Computed values

At the HSE06 level, Va_N-Al_Si in β-N4Si3 in P63/m (charge -1, spin 1/2, on the N site with 3 Si at a mean 1.73 Å, about Cs symmetry, nucleus: Si with 3 N at 1.76 to 1.78 Å, with the most spin) (remark: the isotropic part lacks core polarization) shows an isotropic ²⁹Si hyperfine coupling a of -731 MHz and an axial ²⁹Si hyperfine coupling b (A∥ = a + 2b) of -34.4 MHz.
At the ωB97X-D3(BJ) level, gaseous Mo(CO)3(PH3)⁻ (doublet, anion of: tricarbonyl(phosphine)molybdenum) shows a shortest Mo-C distance (center to ligand) of 1.906 Å, a longest Mo-C distance (center to ligand) of 1.990 Å, a Mo-P distance of 2.410 Å, a smallest C-Mo-C angle of 84 degrees, a largest C-Mo-C angle of 92 degrees and a smallest C-Mo-P angle of 91 degrees.